Calculated properties

mBEEF gives a (010) slab of ZnBeTe2 (about 8 Å thick ({11-20} on the underlying hexagonal axes), with S for the outermost Te) an ionization potential of 6.06 eV.

PBEsol+D3 predicts that a neutral Lu vacancy in Rb2LiLuCl6 in Fm-3m (40-atom cell, from the pure elements) (remark: doubtful: it includes the strain energy of another functional's geometry) has a defect formation energy of 11.99 eV.

PBEsol predicts that the (110) surface of MgY2Au in P4/mmm (5.2 Å film) has a surface energy of 1.11 J/m².

PBEsol+D3(BJ) gives the (11-20) surface of LiCaGaF6 in P312 (7.6 Å film) (remark: doubtful: it includes the strain energy of another functional's geometry) a surface energy of 0.90 J/m².